Computed values

Mn–Ba pair (neutral atoms, isolated), zero of energy at infinitely separated atoms, lowest electronic state obtained
functional: scalar-relativistic r²SCAN
remark: not checked against measurements
potential energy of interaction with the atoms 1.3 Å apart: 39.17 eV
potential energy of interaction with the atoms 1.4 Å apart: 24.93 eV
potential energy of interaction with the atoms 1.5 Å apart: 15.79 eV
potential energy of interaction with the atoms 1.6 Å apart: 9.971 eV
potential energy of interaction with the atoms 1.8 Å apart: 3.708 eV
potential energy of interaction with the atoms 2 Å apart: 1.163 eV

N–Zr pair (neutral atoms, isolated), zero of energy at infinitely separated atoms, lowest electronic state obtained
functional: scalar-relativistic r²SCAN
remark: not checked against measurements; r2SCAN's free Zr atom has a configuration that isn't the lowest in CCSD(T)
potential energy of interaction with the atoms 1.4 Å apart: -2.701 eV
potential energy of interaction with the atoms 1.5 Å apart: -4.696 eV

Kr–Os pair (neutral atoms, isolated), zero of energy at infinitely separated atoms, lowest electronic state obtained
functional: scalar-relativistic ωB97M-V
remark: not checked against measurements
potential energy of interaction with the atoms 0.35 Å apart: 9311.2 eV
potential energy of interaction with the atoms 0.4 Å apart: 6394.8 eV
potential energy of interaction with the atoms 0.45 Å apart: 4512.2 eV
potential energy of interaction with the atoms 0.5 Å apart: 3215.4 eV
potential energy of interaction with the atoms 0.6 Å apart: 1687.8 eV
potential energy of interaction with the atoms 0.7 Å apart: 958.3 eV

Rb–Tc pair (neutral atoms, isolated), zero of energy at infinitely separated atoms, lowest electronic state obtained
functional: scalar-relativistic r²SCAN
remark: not checked against measurements; r2SCAN's free Tc atom has a configuration that isn't the lowest in CCSD(T)
potential energy of interaction with the atoms 1 Å apart: 195.2 eV
potential energy of interaction with the atoms 1.1 Å apart: 124.6 eV
potential energy of interaction with the atoms 1.2 Å apart: 80.45 eV
potential energy of interaction with the atoms 1.3 Å apart: 52.72 eV
potential energy of interaction with the atoms 1.4 Å apart: 34.80 eV
potential energy of interaction with the atoms 1.5 Å apart: 22.81 eV

Ru–Ba pair (neutral atoms, isolated), zero of energy at infinitely separated atoms, lowest electronic state obtained
functional: scalar-relativistic CCSD(T)
remark: not checked against measurements
potential energy of interaction with the atoms 0.9 Å apart: 426.1 eV
potential energy of interaction with the atoms 1 Å apart: 268.4 eV
potential energy of interaction with the atoms 1.1 Å apart: 167.8 eV
potential energy of interaction with the atoms 1.2 Å apart: 104.3 eV
potential energy of interaction with the atoms 1.3 Å apart: 64.33 eV
potential energy of interaction with the atoms 1.4 Å apart: 39.04 eV

Ba–W pair (neutral atoms, isolated), zero of energy at infinitely separated atoms, lowest electronic state obtained
functional: scalar-relativistic LDA
remark: not checked against measurements
potential energy of interaction with the atoms 0.9 Å apart: 492.2 eV
potential energy of interaction with the atoms 1 Å apart: 310.4 eV
potential energy of interaction with the atoms 1.1 Å apart: 198.3 eV

V–Br pair (neutral atoms, isolated), zero of energy at infinitely separated atoms, lowest electronic state obtained
functional: scalar-relativistic LDA
remark: not checked against measurements
potential energy of interaction with the atoms 0.25 Å apart: 8544.8 eV
potential energy of interaction with the atoms 0.3 Å apart: 5581.6 eV
potential energy of interaction with the atoms 0.35 Å apart: 3867.2 eV
potential energy of interaction with the atoms 0.4 Å apart: 2653.1 eV
potential energy of interaction with the atoms 0.45 Å apart: 1852.9 eV
potential energy of interaction with the atoms 0.5 Å apart: 1335.5 eV

Co–Rh pair (neutral atoms, isolated), zero of energy at infinitely separated atoms, lowest electronic state obtained
functional: scalar-relativistic r²SCAN
remark: not checked against measurements
potential energy of interaction with the atoms 0.3 Å apart: 7800.8 eV
potential energy of interaction with the atoms 0.35 Å apart: 5239.0 eV
potential energy of interaction with the atoms 0.4 Å apart: 3634.3 eV
potential energy of interaction with the atoms 0.45 Å apart: 2595.9 eV
potential energy of interaction with the atoms 0.5 Å apart: 1906.3 eV
potential energy of interaction with the atoms 0.6 Å apart: 1015.7 eV

F–Hg pair (neutral atoms, isolated), zero of energy at infinitely separated atoms, lowest electronic state obtained
functional: scalar-relativistic r²SCAN
remark: not checked against measurements
potential energy of interaction with the atoms 0.25 Å apart: 6956.8 eV
potential energy of interaction with the atoms 0.3 Å apart: 4473.8 eV
potential energy of interaction with the atoms 0.35 Å apart: 3006.3 eV
potential energy of interaction with the atoms 0.4 Å apart: 2102.4 eV
potential energy of interaction with the atoms 0.45 Å apart: 1511.0 eV
potential energy of interaction with the atoms 0.5 Å apart: 1103.8 eV

an isolated pair of neutral Cu and La atoms, lowest electronic state found, relative to the separate atoms
functional: scalar-relativistic MP2
remark: not checked against measurements
potential energy of interaction with the atoms 0.45 Å apart: 3200.5 eV
potential energy of interaction with the atoms 0.5 Å apart: 2289.8 eV
potential energy of interaction with the atoms 0.6 Å apart: 1264.4 eV
potential energy of interaction with the atoms 0.7 Å apart: 737.2 eV
potential energy of interaction with the atoms 0.8 Å apart: 435.0 eV
potential energy of interaction with the atoms 0.9 Å apart: 256.4 eV

Ir–Bi pair (neutral atoms, isolated), zero of energy at infinitely separated atoms, lowest electronic state obtained
functional: scalar-relativistic ωB97M-V
remark: not checked against measurements; lacks spin-orbit coupling, which matters here
potential energy of interaction with the atoms 1.2 Å apart: 160.7 eV
potential energy of interaction with the atoms 1.3 Å apart: 104.6 eV
potential energy of interaction with the atoms 1.4 Å apart: 67.97 eV
potential energy of interaction with the atoms 1.5 Å apart: 43.06 eV
potential energy of interaction with the atoms 1.6 Å apart: 26.32 eV
potential energy of interaction with the atoms 1.8 Å apart: 8.241 eV

He–Cr pair (neutral atoms, isolated), zero of energy at infinitely separated atoms, lowest electronic state obtained
functional: scalar-relativistic ωB97M-V
remark: not checked against measurements
potential energy of interaction with the atoms 2 Å apart: 0.427 eV
potential energy of interaction with the atoms 2.2 Å apart: 0.298 eV
potential energy of interaction with the atoms 2.4 Å apart: 0.213 eV
potential energy of interaction with the atoms 2.6 Å apart: 0.153 eV
potential energy of interaction with the atoms 2.8 Å apart: 0.107 eV

Al–Bi pair (neutral atoms, isolated), zero of energy at infinitely separated atoms, lowest electronic state obtained
functional: scalar-relativistic r²SCAN
remark: not checked against measurements
potential energy of interaction with the atoms 0.6 Å apart: 917.0 eV
potential energy of interaction with the atoms 0.7 Å apart: 556.8 eV
potential energy of interaction with the atoms 0.8 Å apart: 345.8 eV
potential energy of interaction with the atoms 0.9 Å apart: 215.8 eV

Te–Re pair (neutral atoms, isolated), zero of energy at infinitely separated atoms, lowest electronic state obtained
functional: scalar-relativistic r²SCAN
remark: not checked against measurements
potential energy of interaction with the atoms 0.9 Å apart: 481.7 eV
potential energy of interaction with the atoms 1 Å apart: 307.0 eV

N–Br pair (neutral atoms, isolated), zero of energy at infinitely separated atoms, lowest electronic state obtained
functional: scalar-relativistic PBE0
remark: not checked against measurements
potential energy of interaction with the atoms 0.4 Å apart: 990.3 eV
potential energy of interaction with the atoms 0.45 Å apart: 712.6 eV
potential energy of interaction with the atoms 0.5 Å apart: 525.2 eV
potential energy of interaction with the atoms 0.6 Å apart: 304.9 eV
potential energy of interaction with the atoms 0.7 Å apart: 186.4 eV
potential energy of interaction with the atoms 0.8 Å apart: 113.2 eV

an isolated pair of neutral Sr atoms, lowest electronic state found, relative to the separate atoms
functional: scalar-relativistic CCSD(T)
remark: not checked against measurements
potential energy of interaction with the atoms 2.8 Å apart: 2.393 eV
potential energy of interaction with the atoms 3 Å apart: 1.804 eV
potential energy of interaction with the atoms 3.25 Å apart: 1.087 eV
potential energy of interaction with the atoms 3.5 Å apart: 0.561 eV
potential energy of interaction with the atoms 3.75 Å apart: 0.241 eV
potential energy of interaction with the atoms 4 Å apart: 0.059 eV

an isolated pair of neutral K and W atoms, lowest electronic state found, relative to the separate atoms
functional: scalar-relativistic PBE0
remark: not checked against measurements; lacks spin-orbit coupling, which matters here
potential energy of interaction with the atoms 1 Å apart: 144.4 eV
potential energy of interaction with the atoms 1.1 Å apart: 93.90 eV
potential energy of interaction with the atoms 1.2 Å apart: 62.07 eV
potential energy of interaction with the atoms 1.3 Å apart: 41.57 eV
potential energy of interaction with the atoms 1.4 Å apart: 28.09 eV
potential energy of interaction with the atoms 1.5 Å apart: 18.92 eV

Sr–Cs pair (neutral atoms, isolated), zero of energy at infinitely separated atoms, lowest electronic state obtained
functional: scalar-relativistic r²SCAN
remark: not checked against measurements
potential energy of interaction with the atoms 1.4 Å apart: 70.94 eV
potential energy of interaction with the atoms 1.5 Å apart: 51.68 eV
potential energy of interaction with the atoms 1.6 Å apart: 37.70 eV
potential energy of interaction with the atoms 1.8 Å apart: 20.47 eV
potential energy of interaction with the atoms 2 Å apart: 11.46 eV
potential energy of interaction with the atoms 2.2 Å apart: 6.538 eV

Be–Sr pair (neutral atoms, isolated), zero of energy at infinitely separated atoms, lowest electronic state obtained
functional: scalar-relativistic r²SCAN
remark: not checked against measurements
potential energy of interaction with the atoms 0.8 Å apart: 94.64 eV
potential energy of interaction with the atoms 0.9 Å apart: 63.29 eV
potential energy of interaction with the atoms 1 Å apart: 42.40 eV
potential energy of interaction with the atoms 1.1 Å apart: 28.57 eV
potential energy of interaction with the atoms 1.2 Å apart: 19.54 eV
potential energy of interaction with the atoms 1.3 Å apart: 13.67 eV

isolated Al⁰–Al⁰ atom pair, zero of energy at infinitely separated atoms, lowest electronic state obtained
functional: scalar-relativistic r²SCAN
remark: not checked against measurements
potential energy of interaction with the atoms 0.8 Å apart: 105.3 eV
potential energy of interaction with the atoms 0.9 Å apart: 68.43 eV
potential energy of interaction with the atoms 1 Å apart: 46.64 eV
potential energy of interaction with the atoms 1.1 Å apart: 33.01 eV
potential energy of interaction with the atoms 1.2 Å apart: 23.93 eV
potential energy of interaction with the atoms 1.3 Å apart: 17.50 eV

I–Ta pair (neutral atoms, isolated), zero of energy at infinitely separated atoms, lowest electronic state obtained
functional: scalar-relativistic PBE0
remark: not checked against measurements
potential energy of interaction with the atoms 0.4 Å apart: 8364.6 eV
potential energy of interaction with the atoms 0.45 Å apart: 5772.4 eV
potential energy of interaction with the atoms 0.5 Å apart: 4117.0 eV
potential energy of interaction with the atoms 0.6 Å apart: 2249.2 eV
potential energy of interaction with the atoms 0.7 Å apart: 1285.4 eV
potential energy of interaction with the atoms 0.8 Å apart: 760.7 eV

Co–Hg pair (neutral atoms, isolated), zero of energy at infinitely separated atoms, lowest electronic state obtained
functional: scalar-relativistic r²SCAN
remark: not checked against measurements; r2SCAN's free Co atom has a configuration that isn't the lowest in CCSD(T)
potential energy of interaction with the atoms 1.6 Å apart: 13.10 eV
potential energy of interaction with the atoms 1.8 Å apart: 4.903 eV
potential energy of interaction with the atoms 2 Å apart: 1.357 eV
potential energy of interaction with the atoms 2.2 Å apart: -0.034 eV
potential energy of interaction with the atoms 2.4 Å apart: -0.484 eV

Mn–Ni pair (neutral atoms, isolated), zero of energy at infinitely separated atoms, lowest electronic state obtained
functional: scalar-relativistic ωB97M-V
remark: not checked against measurements
potential energy of interaction with the atoms 0.6 Å apart: 583.5 eV
potential energy of interaction with the atoms 0.7 Å apart: 321.5 eV
potential energy of interaction with the atoms 0.8 Å apart: 187.2 eV
potential energy of interaction with the atoms 0.9 Å apart: 111.2 eV
potential energy of interaction with the atoms 1 Å apart: 66.38 eV
potential energy of interaction with the atoms 1.1 Å apart: 40.13 eV

an isolated pair of neutral Mg and Ir atoms, lowest electronic state found, relative to the separate atoms
functional: scalar-relativistic LDA
remark: not checked against measurements
potential energy of interaction with the atoms 0.25 Å apart: 8722.4 eV
potential energy of interaction with the atoms 0.3 Å apart: 5560.2 eV
potential energy of interaction with the atoms 0.35 Å apart: 3727.0 eV
potential energy of interaction with the atoms 0.4 Å apart: 2598.0 eV
potential energy of interaction with the atoms 0.45 Å apart: 1855.0 eV
potential energy of interaction with the atoms 0.5 Å apart: 1343.6 eV